Computed values

| Compound | Space group | Case | Functional | Remark | Result |
|---|---|---|---|---|---|
| ZrTaIr₂Si₂ | No. 11 | Sc-for-Ta substitution (Sc_Ta), site fraction 1/4 | DFT (r2SCAN) | - | unit cell dimension a 6.475 Å; unit-cell edge length b 3.906 Å; cell parameter along the c axis 7.340 Å; doped-site bond distance d_avg, averaged over the 15 nearest neighbours 3.006 Å; volumetric strain based on volume per atom 0.987 % |
| K₂SrSnCl₆ | No. 146 | Na-for-K substitution (Na_K) (site 2 of 2), site fraction 1/6 | DFT (LDA) | doubtful: it includes the strain energy of another functional's geometry | substitution energy 0.45 eV |
| Sr₄P₂ClBr | No. 10 | - | hybrid DFT (HSE06) | - | calculated largest energy gap near the Fermi level 2.243 eV; calculated energy of the lowest unoccupied state relative to the highest occupied state 2.243 eV |
| Ru₄Si₃Ge₃ | No. 21 | - | DFT (r2SCAN) | - | ρ_calc 8.075 g/cm3; average nearest-neighbor distance 2.372 Å; unit cell dimension a 7.988 Å; unit-cell edge length b 8.021 Å; cell parameter along the c axis 9.069 Å; avg. distance from Ge to its 2 NNs 2.386 Å |
| Au₃In₃Sb | No. 148 | - | r2SCAN+D3(BJ)-ATM | doubtful: it includes the strain energy of another functional's geometry | ΔH_f -0.11 eV/atom |
| Cs₂HgBr | No. 63 | - | DFT (r2SCAN) | - | electronic density of states near the Fermi level (within about 0.2 eV) 0.495 states/eV per atom |
| Ag₈In₃ | No. 12 | (110) face, 7.4-Å-thick slab | DFT (PBEsol) | doubtful | electronic density of states near the Fermi level (within about 0.2 eV) 0.376 states/eV per atom |
| Pb3CdS4 | Imm2 | In substituting for Pb (5-fold site), 1 in 9 | B1WC | doubtful | total magnetization of the cell 0.250 μB; maximum spin magnetic moment on a single atom 0.059 μB |
| RbCrCl3 | C2/c | Bi substituting for Cr (site 2 of 2), 1 in 8 | DFT (PBEsol) | not the ground state; doubtful: two programs disagree under PBEsol | total magnetization of the cell 29 μB |
| Pt₂Au | No. 139 | (110) face, 9.9-Å-thick slab | hybrid DFT (HSE06) | - | calculated energy band gap 0.00 eV |
| Cd₅S₄Se | No. 82 | - | DFT (r2SCAN) | - | ΔH_f -0.81 eV/atom |
| Nb5CuO6 | Cm | close pair | DFT (r2SCAN) | doubtful: it includes the strain energy of another functional's geometry | energy of the pair relative to the two isolated defects -0.277 eV |